DFT results

Q: What does r2SCAN+rVV10 on rescaled PBEsol geometries give for the close-packed ledge of type A, with a fourfold microfacet, on (111)-oriented surfaces of rhodium in Fm-3m, cubic (unreconstructed, one layer high) (remark: this method missed its lab check; run without spin, though a magnetic state lies lower)?
A: The step energy ratio β/β_B (per unit length, B = close-packed step with a triangular microfacet) is 1.10 and the line energy of an isolated step (extrapolated from terraces 6.2 to 13.1 Å wide) is 207.9 meV/Å.

Task: estimate the r2SCAN+rVV10 on rescaled PBEsol geometries result for the step edge parallel to [0001] between (10-10) terraces of ruthenium in P63/mmc, hexagonal (unreconstructed, one layer high) (remark: this method missed its lab check; run without spin, though a magnetic state lies lower).
Answer: step line energy normalised by that of a step running along [-12-10] 2.45 and line energy of an isolated step (extrapolated from terraces 4.0 to 14.8 Å wide) 258.7 meV/Å

Task: estimate the LDA on rescaled PBEsol geometries result for the step edge parallel to [001] between (110) terraces of copper in Fm-3m, cubic (unreconstructed, one layer high) (remark: the same calculation in r2SCAN+rVV10 missed its lab check; not converged with the slab's thickness or the k-mesh; sensitive to numerical error, as the lowest step costs so little).
Answer: step line energy normalised by that of a step running along [1-10] 20.29

Q: What does LDA on rescaled PBEsol geometries give for a step running parallel to [010] on Al-terminated (100) terraces of ruthenium aluminide in Pm-3m, cubic (unreconstructed, one layer high) (remark: the same calculation in r2SCAN+rVV10 missed its lab check; not resolved from 1)?
A: The step line energy normalised by that of a step running along [011] is 1.02.

Q: What does r2SCAN+rVV10 on rescaled PBEsol geometries give for the step edge parallel to [1-10] between (110) terraces of tantalum in Im-3m, cubic (unreconstructed, one layer high) (remark: this method missed its lab check; run without spin, though a magnetic state lies lower)?
A: The step line energy normalised by that of a step running along [001] is 1.48 and the line energy of an isolated step (extrapolated from terraces 4.9 to 14.8 Å wide) is 204.0 meV/Å.

Q: What does LDA on rescaled PBEsol geometries give for the step along [1-10] on the (110) surface of W in Im-3m (unreconstructed, one layer high) (remark: the same calculation in r2SCAN+rVV10 missed its lab check)?
A: The step line energy normalised by that of a step running along [1-11] is 1.13 and the line energy of an isolated step (extrapolated from terraces 4.7 to 14.2 Å wide) is 237.8 meV/Å.

Task: estimate the r2SCAN+rVV10 on rescaled PBEsol geometries result for the step edge parallel to [1-10] between (110) terraces of molybdenum in Im-3m, cubic (unreconstructed, one layer high) (remark: this method missed its lab check).
Answer: step line energy normalised by that of a step running along [1-11] 1.09 and line energy of an isolated step (extrapolated from terraces 4.7 to 14.1 Å wide) 196.0 meV/Å